DFT results

At the rigid-ion Morse (force field) level, NiZn2O3 (P-3m1) (-3% biaxial strain in the (0001) plane, other dimensions held) shows a strain energy Es of 26.07 meV per atom and a mean in-plane normal stress in the tension-positive convention of -16.52 GPa.

At the PET-MAD-S 1.6 (machine-learned potential) level, ReVTa (Imma) (+2% uniaxial strain along [001], other dimensions held) shows a strain energy Es of 7.209 meV per atom and a uniaxial normal stress (compression negative) of 7.337 GPa.

According to DFT (PBE), InAgSeS (I212121) (+1% biaxial strain in the (010) plane) has a strain energy Es of 0.653 meV per atom and a mean in-plane normal stress in the tension-positive convention of 0.401 GPa.

At the DFT (r2SCAN) level, zinc-blende HgSe (-2.4% biaxial strain in the (111) plane) shows a strain energy Es of 8.455 meV per atom and a mean in-plane normal stress in the tension-positive convention of -1.912 GPa.

At the DFT-LDA level, GeSb2SeTe3 (Cm) (-3% biaxial strain in the (010) plane, other dimensions held) shows a strain energy Es of 18.15 meV per atom and a mean in-plane normal stress in the tension-positive convention of -3.717 GPa.

According to PET-OMAD-S (machine-learned potential), Zr2HfCN2 (P3m1) (+2.4% uniaxial strain along [0001]) has a strain energy Es of 6.059 meV per atom and a uniaxial normal stress (compression negative) of 6.944 GPa.

According to MACE-MPA-0 (machine-learned potential), ZnMg3O4 (R-3m) (-1% uniaxial strain along [11-20]) has a strain energy Es of 0.781 meV per atom and a uniaxial normal stress (compression negative) of -2.582 GPa.

At the MACE-MPA-0+D3(BJ) (machine-learned potential) level, Ti2ZrPb3O9 (Pm) (-1.5% uniaxial strain along [010], other dimensions held) shows a strain energy Es of 2.032 meV per atom and a uniaxial normal stress (compression negative) of -3.258 GPa.

At the PET-MAD-S 1.6 (machine-learned potential) level, Zr5HfN6 (C2/m) (+1% uniaxial strain along [001]) shows a strain energy Es of 1.086 meV per atom and a uniaxial normal stress (compression negative) of 2.845 GPa.

According to DFT (r2SCAN), wurtzite GaN (P63mc) (+4.5% biaxial strain in the (0001) plane, other dimensions held) has a strain energy Es of 63.92 meV per atom and a mean in-plane normal stress in the tension-positive convention of 18.02 GPa.

According to SevenNet-0 (machine-learned potential), Sn3SiGe5C9 (P31m) (+2% biaxial strain in the (0001) plane, other dimensions held) has a strain energy Es of 12.95 meV per atom and a mean in-plane normal stress in the tension-positive convention of 7.374 GPa.

According to GFN1-xTB (tight binding), Ga2AlP3 (P3m1) (+0.5% biaxial strain in the (11-20) plane) has a strain energy Es of 0.481 meV per atom and a mean in-plane normal stress in the tension-positive convention of 0.700 GPa.

According to DFT-LDA, Sn3Pb4Se7 (R-3m) (-2% biaxial strain in the (0001) plane) has a strain energy Es of 5.338 meV per atom and a mean in-plane normal stress in the tension-positive convention of -1.514 GPa.

According to SevenNet-0 (machine-learned potential), MoW3GeSi7 (I4mm) (-3% biaxial strain in the (110) plane) has a strain energy Es of 22.86 meV per atom and a mean in-plane normal stress in the tension-positive convention of -8.912 GPa.

At the PET-OMAD-S (machine-learned potential) level, Al3Ga2InN6 (Cm) (+1% uniaxial strain along [001]) shows a strain energy Es of 1.047 meV per atom and a uniaxial normal stress (compression negative) of 2.953 GPa.

According to PET-MAD-S 1.6 (machine-learned potential), Ba6GeN2Te (P-6m2) (+0.5% biaxial strain in the (0001) plane) has a strain energy Es of 0.343 meV per atom and a mean in-plane normal stress in the tension-positive convention of 0.336 GPa.